First-principles data

* RuCrCaP₂ (space group I-4m2, no. 119): r2SCAN shear modulus G 77.3 GPa, Young's modulus E 183 GPa, Poisson's coefficient ν 0.19, density 5.30 g/cm³, bulk modulus −V(∂P/∂V) 92.0 GPa, elastic anisotropy index Aᵁ 0.45
* Eu₅Li₂O₈ (space group C2/m, no. 12): HSE06 calculated bandgap 0.54 eV
* Pt2RhSi (space group C2/m): r2SCAN real part of the dielectric constant at a wavelength of 633 nm 2.7, ε″(633 nm) 28
* Y2CuSi2 (space group C2/m): r2SCAN volume per atom 19.4 Å³/atom
* FrSbO₃ (space group R-3, no. 148), 121Sb Mössbauer spectrum: r2SCAN+rVV10 δ(Sb) relative to InSb 7.77 mm/s, quadrupolar coupling constant at the Sb nucleus -0.87 mm/s, Vzz(Sb) 1.98 ×10²¹ V/m², asymmetry parameter of the electric field gradient at Sb 0.00
* CaMn2Al9 (space group P6/mmm): r2SCAN average QTAIM charge of Ca 1.24 e, average QTAIM charge of Mn -1.97 e, average QTAIM charge of Al 0.30 e
* Rh₃MgSc₂ (space group P-3m1, no. 164): r2SCAN Vzz(Mg) -0.03 ×10²¹ V/m²
* CuMoF6 (space group I4/mmm): HSE06 calculated direct gap Eg^dir 2.38 eV